DFT results

With r2SCAN, we obtain for Mg47Zn6SnN36 in Cm a magnetization M of 0.00 Bohr magnetons per atom.